1. W substitution for Si at the (112)[1-10] symmetric tilt GB in C11b-type MoSi₂, substituting on the most compressed Si site, one solute atom per 0.82 nm²: DFT (r2SCAN) (remark: not checked against measurements) ΔE_seg from a substitutional site in bulk MoSi₂ (negative = attractive) -0.61 eV